Calculated properties

Formula & Space group & System & Method & Remark & Result & experimental value \\
\hline
β-cristobalite silica & I-42d, #122 & biaxial ε$_{∥}$ = +3%, (110) plane & non-SCC DFTB (tight binding) & - & lowest optical phonon at the zone centre (negative if imaginary) 118.0 cm⁻¹ & - \\
GaAu$_{2}$Sr & C2/m, #12 & cell parameters taken from SrCu$_{2}$Ga & HSE06 hybrid DFT & - & lowest optical phonon at the zone centre (negative if imaginary) 75.38 cm⁻¹ & - \\
PdOsSb & F-43m, #216 & - & PET-OMat-S (machine-learned potential) & - & lowest optical phonon at the zone centre (negative if imaginary) 156.5 cm⁻¹ & - \\
GaIn$_{3}$AsSb$_{3}$ & R3m, #160 & - & MACE-MPA-0 (machine-learned potential) & - & lowest optical phonon at the zone centre (negative if imaginary) 30.88 cm⁻¹ & - \\
Mg$_{2}$SrAs$_{2}$ & I4/mmm, #139 & - & DFT (PBEsol) & - & lowest optical phonon at the zone centre (negative if imaginary) 54.41 cm⁻¹; onset of strong absorption (10 per μm) 1.804 eV; reflectance at 589 nm 45.65 %; refractive index at 589 nm 4.538; extinction coefficient at 589 nm 1.651; refractive index at 193 nm 0.949 & - \\
Zn$_{2}$AuLa$_{3}$ & P4/mmm, #123 & - & PET-OMAD-S (machine-learned potential) & doubtful: it relaxed to a cell whose proportions differ from the given one's by over 8% & lowest optical phonon at the zone centre (negative if imaginary) 49.05 cm⁻¹ & - \\
PtZrSe$_{2}$Te$_{2}$ & P3m1, #156 & -0.75% uniaxial deformation along [11-20] & rVV10 & - & lowest optical phonon at the zone centre (negative if imaginary) 27.15 cm⁻¹ & - \\
Sc$_{2}$CH$_{2}$ & P-3m1, #164 & biaxial ε$_{∥}$ = +1%, (0001) plane & PET-OMat-S (machine-learned potential) & - & lowest optical phonon at the zone centre (negative if imaginary) 197.3 cm⁻¹ & - \\
HfPtSSe3 & P3m1 & +4.5% biaxial strain in the (0001) plane & HSE06+D3 & - & lowest optical phonon at the zone centre (negative if imaginary) 20.95 cm⁻¹ & - \\
Ni$_{3}$CuRh$_{2}$ & Cmmm, #65 & - & r2SCAN meta-GGA & - & lowest optical phonon at the zone centre (negative if imaginary) -80.15 cm⁻¹ & - \\
AlAgPdHf & F-43m, #216 & at 10 gigapascals & GAM & - & lowest optical phonon at the zone centre (negative if imaginary) 137.8 cm⁻¹ & - \\
AGGS & I-4, #82 & - & DFT-LDA & - & lowest optical phonon at the zone centre (negative if imaginary) 67.01 cm⁻¹ & - \\
hafnon (hafnium silicate) & - & biaxial ε$_{∥}$ = +1%, (001) plane & r2SCAN meta-GGA & - & lowest optical phonon at the zone centre (negative if imaginary) 154.2 cm⁻¹; mean electronic relative permittivity 3.698; long-wavelength refractive index (mean over directions) 1.923; birefringence (extraordinary less ordinary index) 0.059 & unstrained HfSiO4 (phase not stated): electronic permittivity 3.8 \\
C54 titanium digermanide & - & biaxial ε$_{∥}$ = -2%, (100) plane & HSE06 hybrid DFT & - & lowest optical phonon at the zone centre (negative if imaginary) 93.95 cm⁻¹ & - \\
CoMn$_{2}$CrTa$_{2}$ & C2/m, #12 & - & DFT (PBEsol) & - & lowest optical phonon at the zone centre (negative if imaginary) 118.2 cm⁻¹ & - \\
Al$_{3}$CoMg$_{2}$ & P6$_{3}$/mmc, #194 & - & EAM (force field) & - & lowest optical phonon at the zone centre (negative if imaginary) 80.90 cm⁻¹ & - \\
Cd$_{3}$MgSTe$_{3}$ & Amm2, #38 & cell parameters taken from MgZn$_{3}$STe$_{3}$ & DFT (PBEsol) & - & lowest optical phonon at the zone centre (negative if imaginary) -36.27 cm⁻¹ & - \\
α-As2Te3 & C2/m & -4.5% uniaxial strain along [001] & r2SCAN+D3(BJ) & - & lowest optical phonon at the zone centre (negative if imaginary) 44.06 cm⁻¹ & - \\
SnSTe & I2$_{1}$2$_{1}$2$_{1}$, #24 & -2% uniaxial deformation along [100] & SevenNet-l3i5+D3(BJ) (machine-learned potential) & doubtful: it relaxed to a cell whose proportions differ from the given one's by over 8% & lowest optical phonon at the zone centre (negative if imaginary) 15.17 cm⁻¹ & - \\
FeAsSiO & P4mm, #99 & - & r2SCAN meta-GGA & not the ground state; doubtful: the run may have ended in a false, metastable or unconverged electronic or spin state & lowest optical phonon at the zone centre (negative if imaginary) -631.9 cm⁻¹ & - \\
C49 TiSi2 & Cmcm & -2% biaxial strain in the (100) plane & r2SCAN meta-GGA & - & lowest optical phonon at the zone centre (negative if imaginary) 197.6 cm⁻¹ & - \\
orthorhombic perovskite lanthanum gallate & - & applied [100]–[010] shear of +3.6% & DFT (PBEsol) & - & lowest optical phonon at the zone centre (negative if imaginary) 58.94 cm⁻¹; mean electronic relative permittivity 5.088; long-wavelength refractive index (mean over directions) 2.256 & - \\
Al$_{7}$Pt & P2/m, #10 & - & MACE-MPA-0 (machine-learned potential) & - & lowest optical phonon at the zone centre (negative if imaginary) 53.01 cm⁻¹ & - \\
L12 MnNi3 & Pm-3m & +2% uniaxial strain along [001] & HSE06 hybrid DFT & - & lowest optical phonon at the zone centre (negative if imaginary) 200.3 cm⁻¹ & - \\
A15 IrV$_{3}$ & - & -3% uniaxial deformation along [001] & r2SCAN meta-GGA & - & lowest optical phonon at the zone centre (negative if imaginary) 138.1 cm⁻¹ & - \\
Pd$_{2}$VTa & P4mm, #99 & - & HSE06 hybrid DFT & - & lowest optical phonon at the zone centre (negative if imaginary) 128.9 cm⁻¹ & - \\
low-pressure magnesium boron nitride & - & +1.5% uniaxial deformation along [1-100] & r2SCAN meta-GGA & - & lowest optical phonon at the zone centre (negative if imaginary) 50.56 cm⁻¹; mean electronic relative permittivity 3.843; long-wavelength refractive index (mean over directions) 1.960 & - \\
Bi$_{2}$OS$_{2}$ & Ibam, #72 & applied [100]–[001] shear of +3% & r2SCAN+D3(BJ) & - & lowest optical phonon at the zone centre (negative if imaginary) -42.32 cm⁻¹; mean electronic relative permittivity 11.68; long-wavelength refractive index (mean over directions) 3.417 & - \\
dicalcium cuprate & Immm, #71 & +0.5% uniaxial deformation along [001] & HSE06 hybrid DFT & - & lowest optical phonon at the zone centre (negative if imaginary) 161.3 cm⁻¹ & - \\
Mn2SnSe4 & P2/m & - & DFT (PBEsol) & doubtful: it relaxed to a cell whose proportions differ from the given one's by over 8% & lowest optical phonon at the zone centre (negative if imaginary) 59.78 cm⁻¹ & - \\
hafnium digermanide & Cmcm, #63 & -2% uniaxial deformation along [001] & MACE-MPA-0 (machine-learned potential) & - & lowest optical phonon at the zone centre (negative if imaginary) 72.29 cm⁻¹ & - \\
Mo$_{3}$TaSe$_{7}$Te & P3m1, #156 & at 4.5 gigapascals & r2SCAN+D3(BJ) & - & lowest optical phonon at the zone centre (negative if imaginary) 23.23 cm⁻¹ & - \\